Calculated properties

NiAs-type TiSb by DFT-r2SCAN -> states at the Fermi level per eV per atom of its element (Ti 3d) 1.45, states at the Fermi level per eV per atom of its element (Sb 5s) 0.001, states at the Fermi level per eV per atom of its element (Sb 5p) 0.036
A15 Fe [Pm-3n] by DFT-r2SCAN -> mean Bader basin volume (Fe) 12.0 Å³
Cs8Fe2O7 [P21/c] by r2SCAN+U -> nearest neighbours (Fe–O) 1.89 Å, nearest neighbours (Cs–O) 2.85 Å
Ba2NdAlO5 [P21] by DFT-r2SCAN -> field gradient Vzz (Al) 0.76 ×10²¹ V/m², field gradient's asymmetry (Al) 0.81, quadrupole coupling size (Al) 2.71 MHz, highest NQR line (Al) 0.740 MHz
C12H14O16Zn3 [P-1] by r2SCAN+rVV10 -> elastic constant (C44) 12.5 GPa, elastic constant (C55) 24.9 GPa, elastic constant (C66) 19.0 GPa, elastic constant (C14) 8.2 GPa, elastic constant (C15) 3.5 GPa, elastic constant (C16) 6.4 GPa
MgZr5Co6 [Immm] by DFT-r2SCAN -> shear modulus 73.3 GPa, Young's modulus 185 GPa, Poisson ratio 0.26, density 7.19 g/cm³, hydrostatic bulk modulus 129 GPa, universal anisotropy index 0.01
Ti4IrIn [C2/m] by DFT-r2SCAN -> colour CIELAB (L*) 79, colour CIELAB (a*) 0.00, colour CIELAB (b*) 4, colour CIELAB (C*) 4
HfZr2Ni3PdAs4 [Pm] by DFT-r2SCAN -> mean Bader basin volume (Hf) 13.5 Å³, mean Bader basin volume (Zr) 13.8 Å³, mean Bader basin volume (Ni) 13.1 Å³, mean Bader basin volume (Pd) 19.0 Å³, mean Bader basin volume (As) 21.0 Å³
WFeRu2 [P4/mmm] by DFT-r2SCAN -> resistivity times mean free path along worst axis 11.3 ×10⁻¹⁶ Ω m²
RaLa2Mn2O7 [I4/mmm] by r2SCAN+U -> permittivity at 633 nm (ε1) 1.4, permittivity at 633 nm (ε2) 1.9
Sr5Sb4 [Cmce] by r2SCAN+rVV10 -> electron density of states mass 3.6 m_e, effective density of conduction states at 300 K 1.7e+20 per cm³, distance to the next conduction band 0.00 eV, hole mass 0.68 m_e, hole density of states mass 1.0 m_e, effective density of valence states at 300 K 2.5e+19 per cm³
BaCa2Ag2 [I4/mmm] by DFT-r2SCAN -> nearest neighbours (Ag–Ag) 2.84 Å, nearest neighbours (Ca–Ag) 3.18 Å, nearest neighbours (Ba–Ag) 3.78 Å